Calculated properties

LaRh2As2 (P4/nmm)
functional: r²SCAN
average volume of lanthanum atoms by Bader partitioning: 20.7 Å^3
average volume of rhodium atoms by Bader partitioning: 18.4 Å^3
average volume of arsenic atoms by Bader partitioning: 17.9 Å^3

AgBiO(SeO4) (C2/c)
functional: r²SCAN
average volume of silver atoms by Bader partitioning: 22.8 Å^3
average volume of bismuth atoms by Bader partitioning: 18.6 Å^3
average volume of selenium atoms by Bader partitioning: 8.8 Å^3
average volume of oxygen atoms by Bader partitioning: 16.6 Å^3

C16H15FN2O4 (P-1)
functional: r²SCAN+rVV10
average volume of carbon atoms by Bader partitioning: 8.9 Å^3
average volume of hydrogen atoms by Bader partitioning: 5.9 Å^3
average volume of oxygen atoms by Bader partitioning: 16.2 Å^3
average volume of nitrogen atoms by Bader partitioning: 20.2 Å^3
average volume of fluorine atoms by Bader partitioning: 15.8 Å^3

Mg4Ag15Ga (P4/mmm)
functional: r²SCAN
average volume of magnesium atoms by Bader partitioning: 6.2 Å^3
average volume of silver atoms by Bader partitioning: 20.4 Å^3
average volume of gallium atoms by Bader partitioning: 15.8 Å^3

La2Pd3AlGe4 (P-4m2)
functional: r²SCAN
average volume of lanthanum atoms by Bader partitioning: 21.7 Å^3
average volume of palladium atoms by Bader partitioning: 20.6 Å^3
average volume of aluminum atoms by Bader partitioning: 10.2 Å^3
average volume of germanium atoms by Bader partitioning: 20.2 Å^3

Ba6Si2Sb (Immm)
functional: r²SCAN
average volume of barium atoms by Bader partitioning: 37.0 Å^3
average volume of silicon atoms by Bader partitioning: 39.2 Å^3
average volume of antimony atoms by Bader partitioning: 64.8 Å^3

CaIn5S8 (F-43m)
functional: r²SCAN+rVV10
average volume of calcium atoms by Bader partitioning: 15.2 Å^3
average volume of indium atoms by Bader partitioning: 17.3 Å^3
average volume of sulfur atoms by Bader partitioning: 29.8 Å^3

CaRuCu (Imma)
functional: r²SCAN
average volume of calcium atoms by Bader partitioning: 12.9 Å^3
average volume of ruthenium atoms by Bader partitioning: 21.8 Å^3
average volume of copper atoms by Bader partitioning: 16.6 Å^3

RaZn2As2 (I4/mmm)
functional: r²SCAN
average volume of radium atoms by Bader partitioning: 30.8 Å^3
average volume of zinc atoms by Bader partitioning: 14.7 Å^3
average volume of arsenic atoms by Bader partitioning: 29.8 Å^3

Rb2MoCl6 (R-3m)
functional: r²SCAN+U+rVV10
average volume of rubidium atoms by Bader partitioning: 26.8 Å^3
average volume of molybdenum atoms by Bader partitioning: 12.2 Å^3
average volume of chlorine atoms by Bader partitioning: 29.6 Å^3

HfAg2Zn9 (R-3m)
functional: r²SCAN
average volume of hafnium atoms by Bader partitioning: 16.8 Å^3
average volume of silver atoms by Bader partitioning: 18.9 Å^3
average volume of zinc atoms by Bader partitioning: 14.1 Å^3

HfMnRhPt (I-4m2)
functional: r²SCAN
average volume of hafnium atoms by Bader partitioning: 12.3 Å^3
average volume of manganese atoms by Bader partitioning: 11.3 Å^3
average volume of rhodium atoms by Bader partitioning: 19.1 Å^3
average volume of platinum atoms by Bader partitioning: 22.1 Å^3